Task: estimate the r²SCAN result for migration of the beryllium interstitial in V2N (P-31m, No. 162).
Answer: Q_Bader(Be), lowest-energy state 0.38 e, local magnetic moment on Be in the most stable configuration 0 μ_B, relaxation volume Ω_rel of the lowest-energy state 7.4 Å3, d_min(Be-V) in the lowest-energy configuration 2.09 Å and d_min(Be-N) in the lowest-energy configuration 2.29 Å